Crystal, Case, Theory, Remark, Desorption energy of the gaseous product [eV]
a-SiO2 with a surface Si-CH3 concentration of 4.1 × 10¹⁴ cm⁻², "etch step (*O)2Si(CH3)2 + HF(g) + NH3(g) → (*O)SiF(CH3)2 + *OH + NH3(g) (HF breaking the Si-O back bond, with NH3 as the proton's relay), Si center, neighbors before reaction O (1.64 Å), O (1.65 Å), C (1.84 Å) and C (1.85 Å), scission of the 1.64 Å bond, 1.45 nm² cell", HSE06-D3(BJ)//r2SCAN+rVV10, not checked against measurements; a better way to the gas may need less; may include the release of crowding strain; one patch of a glass that a learned potential made; one site of one small amorphous model, 0.65